Computed values

We ran PBEsol on r²SCAN+rVV10 geometries on an isolated slab with 6 metal-atom layers built from bulk antipolar Pbca ZrO2 in the (001) orientation (indexed on a 10.1 × 5.3 × 5.1 Å cell, bare, doped with 2 Gd for Zr and 1 O vacancy per 53 Å² cell, dopants in the outermost cation layer) (remark: the same calculation in r2SCAN+rVV10 missed its lab check; includes a lasting rearrangement of the host; the doped film is only metastable with the dopants in the middle; includes a rearrangement of a face with the dopants in the middle) and found that its dopant segregation energy relative to the middle of the slab (negative = favorable) is -0.537 eV per Gd.